[HSE06+D3(BJ)] Pt3MgSe8 (R-3m): density of states within about 0.4 eV of the Fermi level = 0.276 states/eV per atom, elastic constant C11 = 124.2 GPa, elastic constant C12 = 55.71 GPa, elastic constant C13 = 31.04 GPa, elastic constant C33 = 107.8 GPa, elastic constant C44 = -6.24 GPa
[LDA] VTa2CN2 (Ama2): density of states within about 0.4 eV of the Fermi level = 0.304 states/eV per atom
[rVV10] ordered GeS0.5Se1.5 (P-3m1): density of states within about 0.4 eV of the Fermi level = 0.428 states/eV per atom, shear modulus (Hill average) = 15.46 GPa, Young's modulus (Hill average) = 40.68 GPa, elastic constant C11 = 100.4 GPa, elastic constant C12 = 39.33 GPa, elastic constant C13 = 24.60 GPa
[PBEsol] white tin (Sn): density of states within about 0.4 eV of the Fermi level = 0.497 states/eV per atom
[optB86b-vdW] Pt3AlLa4Ge4 (C2): density of states within about 0.4 eV of the Fermi level = 0.676 states/eV per atom
[HSE06] Al4In2N3As3 (P3m1): density of states within about 0.4 eV of the Fermi level = 0.030 states/eV per atom
[r2SCAN] AgTi (P-3m1), 2 + 2 superlattice: density of states within about 0.4 eV of the Fermi level = 0.822 states/eV per atom, Drude plasma energy (mean over directions) = 2.524 eV, Drude plasma energy (in the basal plane) = 2.452 eV, Drude plasma energy (along c) = 2.663 eV, resistivity times mean free path, ρλ (mean over directions) = 18.86 10⁻¹⁶ Ω m², resistivity times mean free path, ρλ (in the basal plane) = 20.34 10⁻¹⁶ Ω m²
[optB88-vdW] InTiHf3 (Imm2): density of states within about 0.4 eV of the Fermi level = 1.171 states/eV per atom